Computed values

According to r²SCAN, Ca4Mg3Al [P4/mmm] has an absorption cross section per particle volume (C_abs/V) for a small sphere immersed in water, 400 to 700 nm of 31 μm²/μm³ and an absorption cross section per particle volume (C_abs/V) for a small sphere immersed in water, 700 to 1350 nm of 7.6 μm²/μm³.

According to r²SCAN, Ta2NbWB4 [Amm2] has an absorption cross section per particle volume (C_abs/V) for a small sphere immersed in water, 400 to 700 nm of 15 μm²/μm³ and an absorption cross section per particle volume (C_abs/V) for a small sphere immersed in water, 700 to 1350 nm of 4.9 μm²/μm³.

According to r²SCAN, LaCu2 [P6/mmm] has an absorption cross section per particle volume (C_abs/V) for a small sphere immersed in water, 400 to 700 nm of 27 μm²/μm³ and an absorption cross section per particle volume (C_abs/V) for a small sphere immersed in water, 700 to 1350 nm of 3.0 μm²/μm³.

At the r²SCAN level, Y4Ni4In [C2/m] shows an absorption cross section per particle volume (C_abs/V) for a small sphere immersed in water, 400 to 700 nm of 18 μm²/μm³ and an absorption cross section per particle volume (C_abs/V) for a small sphere immersed in water, 700 to 1350 nm of 5.4 μm²/μm³.

According to r²SCAN, BaNiAuP [P4/nmm] has an absorption cross section per particle volume (C_abs/V) for a small sphere immersed in water, 400 to 700 nm of 26 μm²/μm³ and an absorption cross section per particle volume (C_abs/V) for a small sphere immersed in water, 700 to 1350 nm of 7.0 μm²/μm³.

According to r²SCAN, Sr2Zn6Ge3 [P-62m] has an absorption cross section per particle volume (C_abs/V) for a small sphere immersed in water, 400 to 700 nm of 8.6 μm²/μm³ and an absorption cross section per particle volume (C_abs/V) for a small sphere immersed in water, 700 to 1350 nm of 4.0 μm²/μm³.

According to r²SCAN, Cu2Zn6Al [C2/m] has an absorption cross section per particle volume (C_abs/V) for a small sphere immersed in water, 400 to 700 nm of 9.3 μm²/μm³ and an absorption cross section per particle volume (C_abs/V) for a small sphere immersed in water, 700 to 1350 nm of 1.7 μm²/μm³.

According to r²SCAN, Ba3Ga4Ge4 [C2/m] has an absorption cross section per particle volume (C_abs/V) for a small sphere immersed in water, 400 to 700 nm of 14 μm²/μm³ and an absorption cross section per particle volume (C_abs/V) for a small sphere immersed in water, 700 to 1350 nm of 5.8 μm²/μm³.

At the r²SCAN level, ZnAlCr4S8 [F-43m] shows an absorption cross section per particle volume (C_abs/V) for a small sphere immersed in water, 400 to 700 nm of 6.8 μm²/μm³ and an absorption cross section per particle volume (C_abs/V) for a small sphere immersed in water, 700 to 1350 nm of 2.7 μm²/μm³.

According to r²SCAN, CaFeBN [P4/nmm] has an absorption cross section per particle volume (C_abs/V) for a small sphere immersed in water, 400 to 700 nm of 19 μm²/μm³ and an absorption cross section per particle volume (C_abs/V) for a small sphere immersed in water, 700 to 1350 nm of 12 μm²/μm³.

According to r²SCAN, La2RhPd2 [Amm2] has an absorption cross section per particle volume (C_abs/V) for a small sphere immersed in water, 400 to 700 nm of 14 μm²/μm³ and an absorption cross section per particle volume (C_abs/V) for a small sphere immersed in water, 700 to 1350 nm of 6.0 μm²/μm³.

According to r²SCAN, YPdIn2 [Cmcm] has an absorption cross section per particle volume (C_abs/V) for a small sphere immersed in water, 400 to 700 nm of 17 μm²/μm³ and an absorption cross section per particle volume (C_abs/V) for a small sphere immersed in water, 700 to 1350 nm of 5.5 μm²/μm³.

According to r²SCAN, RuPdGa2 [P4/mmm] has an absorption cross section per particle volume (C_abs/V) for a small sphere immersed in water, 400 to 700 nm of 17 μm²/μm³ and an absorption cross section per particle volume (C_abs/V) for a small sphere immersed in water, 700 to 1350 nm of 6.2 μm²/μm³.

According to r²SCAN, PdCuAgAu [P4mm] has an absorption cross section per particle volume (C_abs/V) for a small sphere immersed in water, 400 to 700 nm of 23 μm²/μm³ and an absorption cross section per particle volume (C_abs/V) for a small sphere immersed in water, 700 to 1350 nm of 4.1 μm²/μm³.

According to r²SCAN, SrNiGeN [P4/nmm] has an absorption cross section per particle volume (C_abs/V) for a small sphere immersed in water, 400 to 700 nm of 23 μm²/μm³ and an absorption cross section per particle volume (C_abs/V) for a small sphere immersed in water, 700 to 1350 nm of 8.8 μm²/μm³.

At the r²SCAN level, LaMg3Ni [P21/m] shows an absorption cross section per particle volume (C_abs/V) for a small sphere immersed in water, 400 to 700 nm of 17 μm²/μm³ and an absorption cross section per particle volume (C_abs/V) for a small sphere immersed in water, 700 to 1350 nm of 4.2 μm²/μm³.

According to r²SCAN, Ca3YRh8 [R3m] has an absorption cross section per particle volume (C_abs/V) for a small sphere immersed in water, 400 to 700 nm of 17 μm²/μm³ and an absorption cross section per particle volume (C_abs/V) for a small sphere immersed in water, 700 to 1350 nm of 2.6 μm²/μm³.

According to r²SCAN, BaNi12P6 [R-3m] has an absorption cross section per particle volume (C_abs/V) for a small sphere immersed in water, 400 to 700 nm of 19 μm²/μm³ and an absorption cross section per particle volume (C_abs/V) for a small sphere immersed in water, 700 to 1350 nm of 6.5 μm²/μm³.

At the r²SCAN level, Sr2Mg3Cu2 [C2/m] shows an absorption cross section per particle volume (C_abs/V) for a small sphere immersed in water, 400 to 700 nm of 28 μm²/μm³ and an absorption cross section per particle volume (C_abs/V) for a small sphere immersed in water, 700 to 1350 nm of 4.9 μm²/μm³.

At the r²SCAN level, CaPtAuSb2 [P21/m] shows an absorption cross section per particle volume (C_abs/V) for a small sphere immersed in water, 400 to 700 nm of 17 μm²/μm³ and an absorption cross section per particle volume (C_abs/V) for a small sphere immersed in water, 700 to 1350 nm of 7.6 μm²/μm³.

At the r²SCAN level, Sr2Pt4AgIn3 [P-4m2] shows an absorption cross section per particle volume (C_abs/V) for a small sphere immersed in water, 400 to 700 nm of 26 μm²/μm³ and an absorption cross section per particle volume (C_abs/V) for a small sphere immersed in water, 700 to 1350 nm of 5.0 μm²/μm³.

At the r²SCAN level, Mg3IrAg [Cmcm] shows an absorption cross section per particle volume (C_abs/V) for a small sphere immersed in water, 400 to 700 nm of 21 μm²/μm³ and an absorption cross section per particle volume (C_abs/V) for a small sphere immersed in water, 700 to 1350 nm of 4.3 μm²/μm³.

According to r²SCAN, TaW2MnB4 [Pmm2] has an absorption cross section per particle volume (C_abs/V) for a small sphere immersed in water, 400 to 700 nm of 14 μm²/μm³ and an absorption cross section per particle volume (C_abs/V) for a small sphere immersed in water, 700 to 1350 nm of 4.6 μm²/μm³.

According to r²SCAN, Sc2RuAg [Fm-3m] has an absorption cross section per particle volume (C_abs/V) for a small sphere immersed in water, 400 to 700 nm of 19 μm²/μm³ and an absorption cross section per particle volume (C_abs/V) for a small sphere immersed in water, 700 to 1350 nm of 5.4 μm²/μm³.

At the r²SCAN level, HfCu6Al6 [Immm] shows an absorption cross section per particle volume (C_abs/V) for a small sphere immersed in water, 400 to 700 nm of 14 μm²/μm³ and an absorption cross section per particle volume (C_abs/V) for a small sphere immersed in water, 700 to 1350 nm of 4.9 μm²/μm³.

According to r²SCAN, ScTiTa2C4 [P2/m] has an absorption cross section per particle volume (C_abs/V) for a small sphere immersed in water, 400 to 700 nm of 11 μm²/μm³ and an absorption cross section per particle volume (C_abs/V) for a small sphere immersed in water, 700 to 1350 nm of 10 μm²/μm³.

At the r²SCAN+rVV10 level, Sr2Pd2Bi [C2/c] shows an absorption cross section per particle volume (C_abs/V) for a small sphere immersed in water, 400 to 700 nm of 21 μm²/μm³ and an absorption cross section per particle volume (C_abs/V) for a small sphere immersed in water, 700 to 1350 nm of 6.5 μm²/μm³.

According to r²SCAN, Mg2CuIn3 [Cmcm] has an absorption cross section per particle volume (C_abs/V) for a small sphere immersed in water, 400 to 700 nm of 8.0 μm²/μm³ and an absorption cross section per particle volume (C_abs/V) for a small sphere immersed in water, 700 to 1350 nm of 1.9 μm²/μm³.

At the r²SCAN level, BaPt6Al12 [R-3m] shows an absorption cross section per particle volume (C_abs/V) for a small sphere immersed in water, 400 to 700 nm of 12 μm²/μm³ and an absorption cross section per particle volume (C_abs/V) for a small sphere immersed in water, 700 to 1350 nm of 3.7 μm²/μm³.

According to r²SCAN, Sr2MgAu2 [C2/m] has an absorption cross section per particle volume (C_abs/V) for a small sphere immersed in water, 400 to 700 nm of 42 μm²/μm³ and an absorption cross section per particle volume (C_abs/V) for a small sphere immersed in water, 700 to 1350 nm of 5.3 μm²/μm³.

According to r²SCAN, Rb5Au2Te [I4/mcm] has an absorption cross section per particle volume (C_abs/V) for a small sphere immersed in water, 400 to 700 nm of 11 μm²/μm³ and an absorption cross section per particle volume (C_abs/V) for a small sphere immersed in water, 700 to 1350 nm of 6.5 μm²/μm³.

At the r²SCAN level, Mg3InSn [P21/m] shows an absorption cross section per particle volume (C_abs/V) for a small sphere immersed in water, 400 to 700 nm of 5.9 μm²/μm³ and an absorption cross section per particle volume (C_abs/V) for a small sphere immersed in water, 700 to 1350 nm of 1.7 μm²/μm³.